{"formula": "SiC", "sg": "P63mc, hexagonal", "case": "6H polytype, pure shear stress on the (10-10) plane in the [-12-10] direction", "xc": "r2SCAN", "volume change (at 21% shear strain) [%]": -0.3, "volume change (at 24.5% shear strain) [%]": -0.6, "volume change (at 28% shear strain) [%]": -1.1, "volume change (at 31.5% shear strain) [%]": -1.8, "volume change (at 35% shear strain) [%]": -2.7}
{"formula": "Ge", "sg": "Fd-3m, cubic", "case": "ordered alloy with Ga substituting for 1 of 16 Ge atoms, Ge15Ga (F-43m), uncharged cell, pure shear stress on (111) along [11-2], other stresses zero", "xc": "r2SCAN", "volume change (at 21% shear strain) [%]": -0.6, "volume change (at 24.5% shear strain) [%]": -1.0, "volume change (at 28% shear strain) [%]": -1.4, "volume change (at 31.5% shear strain) [%]": -1.9, "volume change (at 35% shear strain) [%]": -2.6}
{"formula": "PtAl2", "sg": "Fm-3m, cubic", "case": "fluorite-type, (001)[110] shear at a fixed pressure of 8 GPa, other stresses relaxed, stresses and strains counted from the 8 GPa hydrostatic state", "xc": "r2SCAN", "volume change (at 1.4% shear strain) [%]": 0.0, "volume change (at 3.5% shear strain) [%]": 0.0, "volume change (at 7% shear strain) [%]": -0.1}
{"formula": "CoAl", "sg": "Pm-3m, cubic", "case": "under [110] uniaxial compressive stress", "xc": "r2SCAN", "remark": "run without spin, though a magnetic state lies lower at the highest stress", "volume change (at 0.8% compressive strain) [%]": -0.5, "volume change (at 2% compressive strain) [%]": -1.1, "volume change (at 4% compressive strain) [%]": -2.0, "volume change (at 6% compressive strain) [%]": -2.7, "volume change (at 8% compressive strain) [%]": -3.2, "volume change (at 10% compressive strain) [%]": -3.5}